{"formula": "bare Ir(111) surface", "case": "I atom (bonded to 3 Ir of the surface; one of 2 alike) of reacted TiI4 (split into I2Ti (on Ir) and 2 × I (on Ir)), areal coverage of 0.98 per square nanometer", "xc": "RPBE ΔSCF on r²SCAN+rVV10 geometries", "remark": "not checked against measurements; other products may be lower", "core-level I 3d5/2 binding-energy shift (relative to I bonded to Ti in gaseous titanium tetraiodide, after adding the adsorbate-free surface's work function) [eV]": -0.91}
{"formula": "NH2/NH-terminated β-Si3N4(0001) with 6.0 NH2 nm⁻² and 6.0 NH nm⁻²", "case": "W atom (in C10H24N3W; bonded to 3 N, and to N of the surface) of the adsorbed product of the step N-H* + W(NtBu)2(NMe2)2 → N-W(NtBu)2(NMe2)* + HNMe2, areal coverage of 0.67 per square nanometer", "xc": "PBEsol ΔSCF on r²SCAN+rVV10 geometries", "remark": "not checked against measurements; the product may have lower forms; less sure for a transition metal in a compound", "core-level W 4f7/2 binding-energy shift (relative to W bonded to 4 N in gaseous W(NtBu)2(NMe2)2) [eV]": -0.84}
{"formula": "PdAl2", "sg": "Fm-3m", "case": "structure optimized with r2SCAN", "xc": "LAK + Boltzmann transport with a constant mean free path", "remark": "the same calculation in r2SCAN missed its lab check", "1/(e·abs(mean R_H)) at 295 K [×10²² cm⁻³]": 11.5, "Hall-effect mobility at 295 K per nm of carrier mean free path [cm2/V·s]": 0.690}
{"formula": "Ti monomer on Cu(110)", "xc": "r²SCAN+rVV10", "remark": "this method missed its lab check on metal adatoms; one such structure, met by chance", "adsorption energy from the free atom, once it has entered or rearranged the surface [eV]": -4.216}
{"formula": "OH-terminated amorphous SiO2 (4.1 OH nm⁻²)", "case": "N atom (in C6H16N, which has no bond to the surface; bonded to H and 3 C; donating an H bond to O) of reacted NEt3 (turned into C6H16N (with H from the slab, with no bond to the surface)), areal coverage of 0.69 per square nanometer", "xc": "r²SCAN+rVV10", "remark": "one small patch, and a learned potential made the glass; the surface is metastable, as it has a lower form; other products may be lower", "d(N–H) [angstrom]": 1.08, "d(N–C) [angstrom]": 1.50, "donated H-bond length (H···O) [angstrom]": 1.58, "z coordinate relative to the highest non-hydrogen atom of the slab without adsorbate [angstrom]": 0.1}
{"formula": "pristine Ru(10-10)", "case": "reaction aniline → C6H6N* + H* (by C-H scission), 0.92 nm² supercell, gas pressure 10 Pa", "xc": "transition-state theory on r²SCAN+rVV10", "remark": "this method missed its lab check on sticking probabilities; assumes that the H is carried off; r2SCAN+rVV10's magnetism here may be an artefact", "common logarithm of the net per-site reaction rate in s⁻¹ at 150 °C, competition from other reactions ignored": 4.4, "common logarithm of the net per-site reaction rate in s⁻¹ at 250 °C, competition from other reactions ignored": 4.4, "common logarithm of the net per-site reaction rate in s⁻¹ at 350 °C, competition from other reactions ignored": 4.3, "common logarithm of the net per-site reaction rate in s⁻¹ at 450 °C, competition from other reactions ignored": 4.3}
{"formula": "Mo on Ta's site in amorphous Ta2N", "case": "mean over sites", "xc": "PBEsol on r²SCAN geometries", "remark": "not checked against measurements; a learned potential made the glass; sites were chosen for an easy hop of the host's atom", "vacancy binding energy, E_b, with a neighbouring Ta vacancy (positive if attractive) [eV]": -0.13, "vacancy-mediated migration barrier into an adjacent Ta vacancy [eV]": 0.54, "ΔQ relative to Ta self-diffusion (ΔE_m − E_b, vacancy mechanism, E_b > 0 for attraction) [eV]": -0.01}
{"formula": "amorphous oxide with a metal composition of In:Ga:Zn = 3:1:1", "case": "O atom (bonded to 2 In and 1 Zn; 3.41 Å from the defect) at interstitial H (charge +1; as a hydroxyl; nearest metals Ga at 2.5 Å, Zn at 2.6 Å, In at 2.7 Å, In at 2.9 Å and In at 3.1 Å)", "xc": "LAK on r²SCAN geometries", "remark": "such values missed their lab check; a learned potential made the glass", "¹⁷O NMR quadrupolar coupling parameter C_Q [MHz]": 4.13}
{"formula": "polar Pca2₁ Hf0.5Zr0.5O2 containing Sm on 6.25% of cation sites together with compensating O-site vacancies on 1.56% of O sites", "case": "zero pressure, single Hf15Zr15Sm2O63 SQS realization, lowest switching path found with all atoms free to move independently, 32 f.u.", "xc": "HSE06 on r²SCAN+rVV10 geometries", "remark": "not checked against measurements", "polarisation switching barrier [meV per formula unit]": 38.9}
{"formula": "two-atom system of uncharged V and Sr in free space", "case": "lowest of the calculated electronic states", "xc": "scalar-relativistic r²SCAN", "energy of the highest occupied orbital at an internuclear distance of 2 Å [eV]": -3.35, "energy of the highest occupied orbital at an internuclear distance of 2.2 Å [eV]": -3.20, "energy of the highest occupied orbital at an internuclear distance of 2.4 Å [eV]": -2.91, "energy of the highest occupied orbital at an internuclear distance of 2.6 Å [eV]": -2.67}
{"formula": "SiCO glass without hydrogen (carbon content 9 at.%, represented by Si42C10O64)", "case": "reaction Si-C + NH3 → Si-NH2 + H-C of one molecule with one Si-C bond, at one 1.89 Å bond picked as typical, with the attacked Si bonded to 2 O and 2 C, and the leaving C to 4 Si at angles of 84°, 103° and 112° to the bond, at the transition state", "xc": "r²SCAN+rVV10", "remark": "the glass is a bond-switching model", "net Bader charge of the silicon atom under attack [e]": 3.07, "net atomic charge of the leaving C from Bader analysis [e]": -2.46, "Bader charge on the N atom of the molecule [e]": -1.67, "Bader charge of the transferred hydrogen [e]": 0.32}
{"formula": "GeCl2⁻ + C2H4 channel of dissociative attachment to GeCl2(C2H4) in the gas phase", "xc": "CCSD(T)//ωB97X-D3(BJ)", "remark": "not checked against measurements", "thermochemical threshold E_th(0 K) [eV]": -1.22}
{"formula": "C_P point defect in unsupported 1L black phosphorus", "xc": "r²SCAN+rVV10", "remark": "not checked against measurements", "formation energy when neutral (from graphite and black P) [eV]": 1.86, "formation energy when neutral (with P from the monolayer itself and the rest from the elements) [eV]": 1.95}
{"formula": "pristine Co(0001)", "case": "reaction HfCl4 → HfCl3* + Cl* at a full inhibitor layer of aniline (bound by aniline → C6H6N* + ½ H2; 2.0 per nm²), less one molecule per cell,, 1.47 nm² of surface per supercell", "xc": "optB88-vdW//r²SCAN+rVV10", "remark": "not checked against measurements; an unconfirmed saddle", "transition-state energy relative to the separated reactants [eV]": -2.22, "activation energy from the adsorbed state [eV]": 0.12, "ΔE_TS, inhibited minus uninhibited surface, each at its best site [eV]": -0.47}
{"formula": "the reaction ScCl3* + Al* → ScCl2* + AlCl* on Al/Sc-terminated Al3Sc(111) precovered with 16.4 Al per nm²", "case": "1.16 nm² cell", "xc": "harmonic transition-state theory on optB88-vdW//rev-vdW-DF2", "remark": "the same calculation in rev-vdW-DF2 missed its lab check on clean surfaces' barriers; the surface itself rearranges; the layer rearranges into a lower form than its reference; an adsorbed state may be short-lived; may be too fast, as any rise to the separated fragments isn't counted", "log10 of the forward rate constant in s⁻¹ at 200 °C, per site at unit coverages": 5.6, "log10 of the forward rate constant in s⁻¹ at 300 °C, per site at unit coverages": 6.9, "log10 of the forward rate constant in s⁻¹ at 400 °C, per site at unit coverages": 7.8}
{"formula": "distorted cubic TaN(100) without adsorbates", "case": "surface Ta atom (bonded to H and 5 N; 0.5 Å below the adsorbate-free surface's top heavy atom) beside reacted SiHMe3 (split into C3H9Si (on N) and H (on Ta)), areal coverage of 0.65 per square nanometer", "xc": "RPBE ΔSCF on r²SCAN+rVV10 geometries", "remark": "its lab check passed, but had no case like this; the thin slab distorts; the surface is metastable, as it has a lower form; the slab is probably too thin, so it may be 0.4 eV off; its calibration, in a metal, may not carry over; other products may be lower", "Ta 4f7/2 core-level binding energy (CLBE, Fermi-level reference, aligned to one measured peak) [eV]": 23.47}